DFT results

## Li$_2$SrTaNbO$_7$ (P4/mmm), 2 + 2 superlattice
PBEsol results
electron effective mass: 0.41 m_e

## AlInGaP2As (Pmm2), 2 + 2 superlattice
MS2 results
electron effective mass: 0.23 m_e

## Zn$_2$Cd$_2$S$_2$TeSe (P-42$_1$m), 2 + 2 superlattice
PBEsol results
electron effective mass: 0.09 m_e

## half-Heusler TiNiSi
PBEsol results
electron effective mass: 0.84 m_e

## ordered Cs$_{0.5}$Rb$_{0.5}$O (Pmmn), 1 + 1 superlattice
PBE results
electron effective mass: 0.57 m_e

## Cs$_2$SnBr$_3$Cl$_3$ (R-3m), 2 + 2 superlattice
PBEsol results
electron effective mass: 0.42 m_e

## Sc$_2$TaNbO$_8$ (Cmmm), 1 + 1 superlattice
mBJ results
electron effective mass: 1.17 m_e

## Hf2SiGeO8 (Cmmm), 2 + 2 superlattice
PBE results
electron effective mass: 0.41 m_e

## ScAlIn$_2$N$_4$ (P2/c), 2 + 2 superlattice
PBE results
electron effective mass: 0.20 m_e

## LaScAg$_2$O$_4$ (P2/m), 1 + 1 superlattice
r²SCAN results
electron effective mass: 0.70 m_e

## ScInN2 (P3m1), 1 + 1 superlattice
LDA (VWN) results
electron effective mass: 0.21 m_e

## HfZrSn2S4Se4 (P3m1), 2 + 2 superlattice
LDA results
electron effective mass: 0.53 m_e

## lead bromide (P4$_2$/mnm)
GLLB-SC results
remark: doubtful
electron effective mass: 0.39 m_e

## In2AlGaO6 (R3), 1 + 1 superlattice
PBE results
electron effective mass: 0.22 m_e

## lanthanum scandate (P6$_3$/mmc)
LDA results
electron effective mass: 1.01 m_e

## Sc2GaN3 (Immm)
PBE results
electron effective mass: 0.39 m_e

## Sn2Ge2SSe3 (Pm), 4 + 4 superlattice
GLLB-SC results
electron effective mass: 0.25 m_e

## WMoSe2S2 (P-6m2), 4 + 4 superlattice
AM05 results
electron effective mass: 0.59 m_e

## Na$_2$Sb$_2$S$_3$Te (Cm)
PBE results
electron effective mass: 0.22 m_e

## AgAlSeS (P-4), 2 + 2 superlattice
PBEsol results
electron effective mass: 0.16 m_e

## CdHgZn$_2$S$_2$Se$_2$ (P3m1), 2 + 2 superlattice
LDA results
electron effective mass: 0.06 m_e

## ordered GeTe$_{0.5}$S$_{1.5}$ (C2)
PBE results
electron effective mass: 0.88 m_e

## CdHgZn$_2$Se$_2$Te$_2$ (Pmm2), 1 + 1 superlattice
mBJ results
electron effective mass: 0.14 m_e

## scandium tantalate (Cmmm)
PBE results
remark: doubtful
electron effective mass: 0.87 m_e

## LaLuTa$_2$O$_8$ (C2), 1 + 1 superlattice
PBE results
remark: doubtful
electron effective mass: 1.54 m_e

## In$_2$GaP$_2$As (Imm2)
PBE results
electron effective mass: 0.03 m_e

## gallium phosphide
GLLB-SC results
remark: doubtful
electron effective mass: 0.32 m_e
lab value: electron mass 0.25 m_e (n-type, cyclotron mass, B along [100], pulsed-field cyclotron resonance)

## ordered MgS$_{0.5}$Te$_{0.5}$ (R3m)
MS2 results
electron effective mass: 0.27 m_e

## Al$_2$Ga$_2$PAs$_2$Sb (Amm2), 1 + 1 superlattice
r²SCAN results
electron effective mass: 0.15 m_e

## Sc$_2$GaAlO$_6$ (R3)
PBE results
electron effective mass: 0.61 m_e

## AgYF$_4$ (R-3m)
LDA results
electron effective mass: 0.55 m_e

## Zn3Cd3S2Se2Te2 (Pm), 1 + 1 superlattice
vdW-DF-cx results
electron effective mass: 0.09 m_e